Within HSE06, Nb8ScPr7O32 (C2, No. 5) (remark: 4f levels left out) is found to have a calculated band gap of 5.24 eV.